First-principles data

- rhombohedral RbLaO₂ [R3̄m]: SevenNet-0 (machine-learned potential) heat of formation -2.7 eV atom⁻¹
- tetragonal Sr₂TeS [P4/mmm]: r²SCAN0 (remark: doubtful: it includes the strain energy of another functional's geometry) enthalpy of mixing ΔH_mix from the Fm3̄m end members SrTe and SrS 106.0 meV per atom
- rhombohedral PbSnSSe [R3m]: PET-OMAD-S (machine-learned potential) (remark: without LO-TO splitting) maximum zone-center phonon frequency (no LO-TO splitting) 183 cm-1
- triclinic Al₂B₁₂CN₁₃ [P1], two widely spaced dopants: r²SCAN+rVV10 (remark: doubtful: it includes the strain energy of another functional's geometry) pair interaction energy E_int (negative values indicate attraction) -0.517 eV
- orthorhombic Cu₂GaAlO₄(001) slab [Pnnm], 4.4-Å-thick slab: LAK VBM depth below vacuum 4.7 eV
- orthorhombic SrMgO₂(001) slab [Pnma], 17.1-Å-thick slab: r²SCAN (remark: doubtful: it includes the strain energy of another functional's geometry) E_surf 1.1 J/m²
- C40 VSi2 [P6422], Ti substituting for V, 16.7% Ti: r²SCAN density of states N(E) averaged over approximately E_F ± 0.4 eV 0.392 states/eV per atom
- CoPtSi4 [R-3m]: GGA-PBEsol V/N 14 Å3/atom
- orthorhombic ditantalum pentoxide(010) slab [Cmmm], 6.5-Å-thick slab: PW91 E_vac − E_CBM 3.6 eV [lab value: Ta2O5 (phase not stated): electron affinity = 3.3 eV]
- trigonal Hg₄Se₃Te [P3m1], Ag_{Hg} center (site 1 of 4), 1/16 substitution: GGA-PBEsol (remark: doubtful: the moment doesn't fit the electron count, so bands are partly filled on this k-mesh) theoretical energy of the lowest unoccupied state relative to the highest occupied state 0.000 eV
- monoclinic Hg₃Zn₂SeTe₄(010) slab [Cm], 9.0-Å-thick slab: GGA-PBE E_vac − E_CBM 4.3 eV
- InAl3O6 [R3], Zn substituting for Al (site 1 of 3), 1 in 12: PBEsol0 theoretical largest energy gap near the Fermi level 4.401 eV, theoretical energy of the lowest unoccupied state relative to the highest occupied state 0.000 eV, total spin moment per cell 1 Bohr magnetons, maximum spin magnetic moment on a single atom 0.103 Bohr magnetons
- tetragonal Zr₂Ga [I4/mcm]: vdW-DF-C09 density of states N(E) averaged over approximately E_F ± 0.4 eV 1.013 states/eV per atom
- trigonal Ti₃AlN₄(112̄0) slab [P3m1], 4.8-Å-thick slab: PET-OMAD-S (machine-learned potential) E_surf 1.8 J/m²
- tetragonal Li₂AgSn₂(001) slab [I4₁/amd], 5.0-Å-thick slab: PBE+D3(BJ) (remark: doubtful: it includes the strain energy of another functional's geometry) E_surf 1.2 J/m²
- monoclinic Sn₄Se₅S₃ [Cm], atomically thin sheet, N = 2 layers: r²SCAN+D3(BJ)-ATM (remark: doubtful) m_e* 0.34 m_e